Calculated properties

Compound & Symmetry & System & Functional & Result \\
\hline
S2 Sr1 Y1 & #129 & - & r2SCAN+rVV10 & shear modulus of elasticity 46 GPa; Young modulus 114 GPa \\
Ag4 Hg3 Se9 Sn2 & #1 & (11̄0) facet & r2SCAN+rVV10 & surface energy γ 0.33 J m-2 \\
Nb12 O44 Sn7 & #2 & - & r2SCAN & bulk modulus K 138 GPa \\
Hf1 Os4 Sc2 W1 & #166 & - & r2SCAN & shear modulus of elasticity 128 GPa; Young modulus 326 GPa \\